* bare hex-La2O3(0001), etch step HF(g) → F (on 1 La) + H (on 1 O) (HF splitting its H-F bond, starting over La and O), 1.20 nm² cell: r2SCAN+rVV10 (remark: charges from the smooth valence density) net Bader charge on the atoms originating from the gas, with the products adsorbed -0.12 e
* AlN(10-10) surface with one terminal Al-F bond per top-layer Al and one terminal N-H bond per top-layer N, etch step *NH + HI(g) → I (on 1 Al) + *NH-H (HI splitting its H-I bond), 0.93 nm² cell: r2SCAN+rVV10 (remark: charges from the smooth valence density) overall Bader (AIM) charge on the atoms of gas-phase origin at the TS geometry -0.18 e, net Bader charge on the atoms originating from the gas, with the products adsorbed -0.24 e